Simulation summary

| Compound | Space group | Case | Method | Atomic volume [Å^3/atom] |
|---|---|---|---|---|
| MoB3P5 | P3m1 | non-spin-polarized | r²SCAN | 13.2 |
| YFeC | P42/mmc | - | r²SCAN | 16.0 |